First-principles data

Ag_Ta defect 1.2 Å beneath the Si-terminated (10-12) surface of TaSi2, Ag relaxes off the site by rev-vdW-DF2 -> Δz of Ag from the topmost clean-surface atoms (positive outward) -0.45 Å, off-centre displacement of the silver atom 0.82 Å, shortest Ag–Si distance 2.73 Å, shortest Ag–Ta distance 3.22 Å, Bader charge on Ag -0.10 e, largest shift in a host atom's position 0.48 Å
aqueous complexation reaction [Sc(H2O)7]³⁺ + NO3⁻ = [Sc(NO3)(H2O)5]²⁺ + 2 H2O, ligand, in any protonation state: nitrate by LC-ωPBE-D3(BJ)/SMD//B3LYP-D4 with no outer waters (remark: the same calculation in ωB97M-V/SMD missed its lab check; the method's mean absolute error on like measurements is 8.8 log units) -> log10 of the complex formation constant at 25 °C 7.0
Al3Ni2 in #164, (10-10) slab, outer planes as cut: AlNi/Al/AlNi/AlNi at depths of 0.0/1.2/2.3/3.5 Å, axes: 4.0 × 4.0 × 4.9 Å by rev-vdW-DF2 (remark: not checked against measurements) -> WF 4.77 eV
α-cristobalite SiO2(101) with 2.4 OSiMe3 and 2.4 OH per nm², band of the rock of CH3 bonded to Si (mixed with the antisymmetric Si-C stretch of CH3 bonded to Si; motion of the slab's own bonds; the 3rd highest in wavenumber of 3 such; 12 modes per cell), 1.6 nm² cell by r²SCAN+rVV10 (remark: one of several forms of this termination; less sure, as it couples to atoms that were held) -> weight of the assigned motion in the band 48 %
AgLi2Pb in #216, r2SCAN structure by LAK + Boltzmann transport with a constant mean free path (remark: the same calculation in r2SCAN missed its lab check) -> Hall carrier concentration nH at 295 K (from the magnitude of the mean RH) 2.61 ×10²² cm⁻³, Hall mobility per nm of mean free path at 295 K 1.86 cm2/V·s
amorphous In-Ga-Zn oxide (In:Ga:Zn = 1:3:2), O atom (neighbours Ga at 1.89 Å (which has 4 O), Ga at 1.95 Å (3 O), In at 2.24 Å (6 O), In at 2.32 Å (6 O); 3.28 Å from the defect) at an O vacancy holding one H (charge 0; as H on metal; the missing O was bonded to 2 Ga and 1 Zn; nearest metals Ga at 1.7 Å, Zn at 1.9 Å, Ga at 1.9 Å, Ga at 2.9 Å and Zn at 3.5 Å) by DFT (r2SCAN) (remark: a learned potential made the glass; this form is never the stable one in HSE06) -> atomic s spin population ρs in the PAW sphere 0.008 electrons, p-projected spin density integrated over the atomic PAW sphere 0.058 electrons
the gas-phase dissociative electron attachment e⁻ + Si(nBu)Cl2 → Si(nBu)Cl + Cl⁻ by PBE0-D3(BJ)//ωB97X-D3(BJ) (remark: not checked against measurements) -> thermodynamic energy threshold E_thr at 0 K 0.00 eV
NH3-covered Si-terminated NiSi2(111), 1.15 nm² cell by rev-vdW-DF2 -> work function Φ at 0.9 nm⁻² 3.77 eV, mean Bader charge per adsorbate at 0.9 per nm² 0.02 e, work function Φ at 3.5 nm⁻² 2.20 eV, mean Bader charge per adsorbate at 3.5 per nm² -0.06 e, work function Φ at 4.3 nm⁻² 2.13 eV, mean Bader charge per adsorbate at 4.3 per nm² -0.10 e
germanium (100) surface, 2×1 dimer reconstruction, with one hydrogen atom on each dimer atom, reaction GeCl4 → GeCl3* + Cl*, 1.28 nm² cell, gas at 10 Pa by transition-state theory on rev-vdW-DF2//r²SCAN+rVV10 (remark: this method missed its lab check on sticking probabilities; from a constrained structure, not a true saddle; the product can fall back, so it assumes a further step that takes 1 s; with estimated vibrations) -> log10 of the net rate per site in s⁻¹ at 150 °C, for this reaction in the absence of competing ones -6.1, log10 of the net rate per site in s⁻¹ at 250 °C, for this reaction in the absence of competing ones -5.7, log10 of the net rate per site in s⁻¹ at 350 °C, for this reaction in the absence of competing ones -6.6, log10 of the net rate per site in s⁻¹ at 450 °C, for this reaction in the absence of competing ones -7.3
first transition state in the aqueous cleavage of the Si-O bond of Si(OH)3-OGe(OH)3 (a cluster model of SiGe's oxide) by H3PO4, 3 further explicit waters, etchant at 1 mol/L, associative path; at this point: Si-O forms by ωB97M-V/SMD//B3LYP-D4 -> Wiberg bond index (WBI) for the Si-O bond to the departing group 0.68, central Si atomic charge (IAO) 1.89 e, charge of the departing O atom in the intrinsic atomic orbital basis -0.97 e, bond order (Wiberg) of the nascent Si–O bond 0.27
CHC(O)CH2O on Cu(111) by optB88-vdW//rev-vdW-DF2 (remark: the same calculation in rev-vdW-DF2 missed its lab check) -> E_form (ref. CH4(g), H2O(g), H2(g)) 4.89 eV
reactant complex of the gas-phase protolysis Ir(MeCp)(cod) + HCl → Ir(cod)Cl + MeCpH, singlet; MeCpH: 1-methylcyclopentadiene, cod: 1,5-cyclooctadiene by PW6B95-D3(BJ)//ωB97X-D3(BJ) (remark: not checked against measurements) -> enthalpy relative to the separated reactants at 298 K -31.3 kJ/mol
amorphous In-Ga-Zn-O (In:Ga:Zn = 2:3:1), H atom (of a hydroxyl; nearest O at 0.971 and 2.07 Å; its O has Ga at 1.88 Å (which has 5 O), In at 2.21 Å (6 O)) at interstitial H (charge +1; as a hydroxyl; nearest metals Ga at 2.4 Å, In at 2.4 Å, Zn at 2.5 Å, Ga at 2.6 Å and Ga at 2.9 Å) by LAK on r²SCAN geometries (remark: such values missed their lab check, which had only other elements; a learned potential made the glass) -> ²H QCC (C_Q) 0.276 MHz, quadrupolar asymmetry parameter ηQ 0.07
aqueous cleavage of the Hf-O bond of Hf(OH)3-OAl(OH)2(H2O) (a cluster model of doped or mixed HfO2) by water, 3 further explicit waters, in pure water, hydrolysis by LC-ωPBE-D3(BJ)/SMD//B3LYP-D4 (remark: this method missed its lab check; the metal has fewer neighbors than in many solids, so may react far more easily than its film; the metal may hold too few waters; ωB97M-V's barriers on metals are below measured ones; forms with a further bridge, which can be much lower, were left out) -> Gibbs energy of activation at 25 °C taken as the largest increase from the reactants or any preceding minimum 62.0 kJ/mol, log10 of the reaction rate per bond in 1/s from the Eyring equation for pure water at 25 °C 1.9
amorphous In-Ga-Zn oxide (In:Ga:Zn = 3:1:2), O atom (bonded to 2 In, 1 Ga and 1 Zn; 3.61 Å from the defect) at interstitial H (charge -1; as H on metal; nearest metals In at 1.7 Å, Ga at 1.9 Å, Zn at 2.9 Å, Ga at 3.0 Å and Ga at 3.2 Å) by DFT (r2SCAN) (remark: such values missed their lab check; a learned potential made the glass; usually not the lowest form at this charge) -> ¹⁷O NMR quadrupolar coupling parameter C_Q 3.09 MHz, quadrupolar asymmetry parameter ηQ 0.34
unimolecular gas-phase decomposition of La(OH) to La + OH by PBE0-D3(BJ)//ωB97X-D3(BJ) (remark: not checked against measurements; an atom's spin-orbit lowering may be too small) -> ΔE_diss(0 K) 5.21 eV
(110) face of CsCl-type NiAl with an isolated S adatom in each surface cell, 93 Å² surface cell by DFT (r2SCAN) (remark: not checked against measurements) -> share of surface-reflected electrons that conserve k∥ 0.69, fraction of electrons reflected into a different band 0.10
O impurity at the Ru(0001)/Ti(0001) CSL interface, one solute atom per 1.01 nm², matched at 16:13 surface cells, rotated by 13.9°, Ti strained by 2.2% and 2.2% by DFT (r2SCAN) (remark: this method missed its lab check; an idealized interface, with no sites tried inside the Ti; a lower structure may exist; the conductor would break within itself first) -> Δ(2γ_int) per solute atom in the Rice-Wang model, solute on the Ru fracture surface (negative = embrittling) 1.67 eV, work of separation with solute minus that without, per area (solute on the Ru side of the fracture) 0.26 J/m^2
monoclinic HfO2 in P21/c, interstitial C by DD-RSH-CAM (remark: a lower state may be missing; a charge may not be stable; this method missed its lab check on levels) -> PL band width W(300 K) for hole capture by the +1 state 0.99 eV
an isolated pair of neutral Co and Pd atoms, lowest electronic state found, spin-unrestricted by scalar-relativistic CCSD(T) (remark: unlike r2SCAN's) -> net number of unpaired electrons at 1.4 Å 1
clean (110) surface of tungsten, reaction [C5H4N]* + HfCp(NMe2)3 → NMe2* + [C5H4N]Hf(C5H5)(NMe2)2* (HfCp(NMe2)3 = (cyclopentadienyl)tris(dimethylamido)hafnium) at a full inhibitor layer of pyridine (bound by pyridine → C5H4N* + ½ H2; 4.7 per nm²), less one molecule per cell,, 1.48 nm² cell, gas at 10 Pa by transition-state theory on rev-vdW-DF2//r²SCAN+rVV10 (remark: not checked against measurements; a structure isn't fully relaxed; from a constrained structure, not a true saddle; the final products' energy is unknown; with estimated vibrations) -> log10 of the net rate per site in s⁻¹ at 150 °C, for this reaction in the absence of competing ones -29.8, log10 of the net rate per site in s⁻¹ at 250 °C, for this reaction in the absence of competing ones -25.5, log10 of the net rate per site in s⁻¹ at 350 °C, for this reaction in the absence of competing ones -22.5
freestanding (001)-oriented brookite (Pbca) TiO2 film 6 cation layers thick, indexed on a 9.2 × 5.4 × 5.1 Å cell, with 2 × (O added as a peroxide) on each face per 50 Å² cell by one-shot HSE06 on r²SCAN+rVV10 orbitals and geometries (remark: not checked against measurements; one-shot gaps come out too wide in this compound; the k-mesh can miss a band edge) -> E_vac − E_CBM at the surface with the higher vacuum level 4.13 eV, electron affinity (EA) on the lower-vacuum-level side 4.04 eV, calculated band gap (counting any surface states) 3.48 eV
β-Si3N4(0001) with 6.0 NH2 and 6.0 NH per nm², band of the symmetric N-H stretch of hydrogen-bonded NH2 bonded to N (one mode per cell) at the reacting site after the step N-MoF5* + N2H4 → N-MoF4(NHNH2)* + HF (earlier: MoF6 binds at N-H and loses F as HF; one surface proton had also moved), 1.5 nm² cell by r²SCAN+rVV10 (remark: such values missed their lab check in r2SCAN+rVV10; the product may have lower forms; rough for a hydrogen-bonded group) -> band position with Morse anharmonic correction 3231 1/cm
amorphous In-Ga-Zn-O (In:Ga:Zn = 1:4:1), O atom (bonded to 1 In and 2 Ga; 3.32 Å from the defect) at an O vacancy (charge +2; the missing O was bonded to 3 Ga; nearest metals Ga at 1.8 Å, Ga at 2.1 Å, Ga at 2.3 Å, In at 2.8 Å and Ga at 3.3 Å) by DFT (r2SCAN) (remark: such values missed their lab check; a learned potential made the glass; includes a lasting rearrangement of the glass) -> ¹⁷O NMR quadrupolar coupling parameter C_Q 5.31 MHz, quadrupolar asymmetry parameter ηQ 0.64